Simulation summary

Calculations on orthorhombic CS2Sc4Se (#74) (Imma order with 62% unlike pairs) with BEEF-vdW yield a mean density of states in a window of roughly ±0.4 eV centred on E_F of 0.357 states/eV per atom.
Calculations on Sc3Hf2TaRu6 (Cmmm) with r2SCAN+rVV10 yield a mean density of states in a window of roughly ±0.4 eV centred on E_F of 0.329 states/eV per atom.
With DFT-LDA, we obtain for trigonal Re2S5Te3W2 (#156) (-2% biaxial strain in the (0001) plane) a mean density of states in a window of roughly ±0.4 eV centred on E_F of 0.317 states/eV per atom.
Calculations on cubic Cu7O12Sc (#204) (+3% biaxial strain in the (110) plane, other dimensions held) with r2SCAN meta-GGA yield a mean density of states in a window of roughly ±0.4 eV centred on E_F of 0.415 states/eV per atom, a total energy per atom referenced to zero strain of 21.79 meV per atom and a mean in-plane stress σ_∥ (positive = tensile) of 12.19 GPa.
With DFT (PBEsol), we obtain for MnPd5 (Amm2) (-1.5% uniaxial strain along [100]) a mean density of states in a window of roughly ±0.4 eV centred on E_F of 1.307 states/eV per atom, a total energy per atom referenced to zero strain of 1.787 meV per atom and a uniaxial stress (tension positive) of -2.859 GPa.
With vdW-DF3-opt1, we obtain for Nb4IrRhAl6 (P-3m1) a mean density of states in a window of roughly ±0.4 eV centred on E_F of 0.560 states/eV per atom.
With rev-vdW-DF2, we obtain for InB7P6As2 (P3m1) (+1.6% biaxial strain in the (0001) plane, other dimensions held) a mean density of states in a window of roughly ±0.4 eV centred on E_F of 0.126 states/eV per atom, a total energy per atom referenced to zero strain of 7.242 meV per atom and a mean in-plane stress σ_∥ (positive = tensile) of 5.245 GPa.
With DFT (PBEsol), we obtain for orthorhombic B4PuRu (#65) (+1% uniaxial strain along [010]) (remark: not the ground state) a mean density of states in a window of roughly ±0.4 eV centred on E_F of 0.872 states/eV per atom, a spin polarization ratio near the Fermi energy of 69.24 %, a highest spin moment of any atom of 4.131 μ_B, a total energy per atom referenced to zero strain of 1.506 meV per atom and a uniaxial stress (tension positive) of 4.672 GPa.